DFT results

| formula | space group | system | method | remark | result | lab value |
|---|---|---|---|---|---|---|
| Zr<sub>2</sub>OSe<sub>3</sub> | P2<sub>1</sub>/m, monoclinic | - | r2SCAN+rVV10 | - | volume 22 Å³/atom | - |
| Ti5Ta5N8 | P63/mmc | - | r2SCAN meta-GGA | - | density 10.63 g/cm³; energy above competing phases 43 meV/atom; cohesive energy 7.17 eV/atom; states at Fermi level 0.46 per eV per atom | - |
| Rb<sub>3</sub>SbTe<sub>4</sub> | R3c, rhombohedral | start: HSE06 | G0W0 from HSE06 (with r2SCAN's spin-orbit coupling added) | - | least direct gap by G0W0 from HSE06 with spin-orbit coupling 2.00 eV; excess of the least direct gap over the band gap by G0W0 from HSE06 with spin-orbit coupling 0.00 eV | - |
| perovskite sodium metaantimonate | - | (001)-oriented surface | r2SCAN meta-GGA | - | surface energy 1.4 J/m2 | - |
| VCu<sub>2</sub>Bi | P4<sub>2</sub>/mmc, tetragonal | - | r2SCAN+rVV10 | - | density 9.91 g/cm³; energy above competing phases 284 meV/atom; cohesive energy 3.67 eV/atom; states at Fermi level 0.50 per eV per atom | - |
| CuNbO<sub>3</sub>(CO<sub>2</sub>) | P1, triclinic | - | r2SCAN+rVV10 | - | energy of formation -1.8 eV/atom | - |
| HfZn<sub>3</sub> | P6<sub>3</sub>/mmc, hexagonal | - | r2SCAN meta-GGA | - | net moment 0.0 μB/atom | - |
| Ba3Mo2O9 | R-3c | - | r2SCAN+rVV10 | - | bulk modulus 85 GPa | - |
| Ti2Nb7S14 | Cmcm | (001) surface | r2SCAN meta-GGA | - | surface energy 0.9 J/m2 | - |
| Bi<sub>2</sub>Se<sub>3</sub> (bismuth triselenide) | C2/m, monoclinic | - | r2SCAN+D4 | - | energy of formation -0.4 eV/atom | Bi2Se3 (R-3m): formation enthalpy = -139.95 kJ/mol |
| TaCrC | Cm, monoclinic | - | r2SCAN meta-GGA | - | net moment 0.0 μB/atom | - |
| MgMo2O7 | P21/c | - | r2SCAN meta-GGA | - | net moment 0.0 μB/atom | - |
| MgFe<sub>2</sub>Ir<sub>4</sub>Al | P4mm, tetragonal | - | r2SCAN meta-GGA | - | energy of formation -0.5 eV/atom | - |
| Ba<sub>3</sub>Mn<sub>4</sub>Zn<sub>4</sub>As<sub>4</sub>Te<sub>5</sub> | P-4m2, tetragonal | transition: Curie | HSE06 fit to orders, Monte Carlo | - | Curie temperature by the fit to orders in HSE06 552 K | - |
| MgGa<sub>2</sub>SiO<sub>6</sub> | P2<sub>1</sub>/c, monoclinic | - | r2SCAN meta-GGA | - | calculated band gap 3.8 eV | - |
| Hg<sub>3</sub>Cd<sub>2</sub>Te<sub>5</sub> | I-4m2, tetragonal | - | r2SCAN+rVV10 | - | volume 35 Å³/atom | - |
| Y2ScO3N | R3m | - | r2SCAN meta-GGA | - | bulk modulus 165 GPa | - |
| Y<sub>2</sub>Ge | Cmcm, orthorhombic | - | r2SCAN meta-GGA | the magnetic order is undecided | net moment 0.0 μB/atom | - |
| MnFeGa<sub>2</sub> | R-3m, rhombohedral | - | r2SCAN meta-GGA | - | largest atomic moment 3.20 μB; magnetisation 0.00 T; size of the spin polarisation at Fermi level 0.00 %; lead of parallel spins over the best other order -12 meV per magnetic atom | - |
| K2CdO(O2) | Cc | - | r2SCAN+rVV10 | - | net moment 0.0 μB/atom | - |
| CoNiGaAs | Pmn21 | (120) surface | r2SCAN meta-GGA | - | work function 4.8 eV | - |
| FeRhAl2 | P4/mmm | - | r2SCAN meta-GGA | - | energy of formation -0.7 eV/atom | - |
| GaSe | I-4 | (001) surface | r2SCAN+rVV10 | - | surface energy 0.5 J/m2 | - |
| Cu<sub>2</sub>NiWO<sub>5</sub> | P-1, triclinic | - | r2SCAN+U | - | largest atomic moment 1.61 μB; magnetisation 0.00 T; lead of parallel spins over the best other order -9 meV per magnetic atom | - |
| CaLaScHfO<sub>6</sub> | P2<sub>1</sub>, monoclinic | - | r2SCAN meta-GGA | - | volume 13 Å³/atom | - |
| Ca3RhBi3 | C2/m | - | r2SCAN meta-GGA | - | net moment 0.0 μB/atom | - |
| CaLa<sub>2</sub>ZrSe<sub>6</sub> | P2<sub>1</sub>/c, monoclinic | - | r2SCAN+rVV10 | - | density 5.41 g/cm³; energy above competing phases 59 meV/atom; cohesive energy 5.38 eV/atom | - |
| CuCdSbSe<sub>3</sub> | Cc, monoclinic | - | r2SCAN+rVV10 | - | calculated least direct gap 1.31 eV | - |
| BaAl<sub>2</sub>ZrO<sub>6</sub> | C2/c, monoclinic | - | r2SCAN meta-GGA | - | energy of formation -3.4 eV/atom | - |
| FeVSiO<sub>5</sub> | C2/c, monoclinic | - | r2SCAN+U | - | net moment 0.4 μB/atom | - |
| Ba<sub>3</sub>RuP<sub>3</sub> | C2/m, monoclinic | - | r2SCAN meta-GGA | - | density 4.64 g/cm³; energy above competing phases 327 meV/atom; cohesive energy 4.10 eV/atom; states at Fermi level 0.66 per eV per atom | - |
| Ga<sub>2</sub>SiN<sub>3</sub> | I-4m2, tetragonal | - | r2SCAN meta-GGA | - | calculated band gap 0.0 eV | - |